When a C atom (bonded to 3 H and S) of intact adsorbed MeSH on dried amorphous SiO2, with strained, exposed Si and 1.4 free OH per nm² (coverage 0.69 per nm²) is calculated with r2SCAN on r2SCAN+rVV10 geometries (remark: one small patch, and a learned potential made the glass; the surface is metastable, as it has a lower form), the C Bader charge (ground state) is -0.12 e, the net Bader charge of the core-ionized carbon atom, core-hole charge included is -1.12 e and the ΔN_Bader of the adsorbate (core-hole state minus ground state, overestimates charge transfer) is 0.13.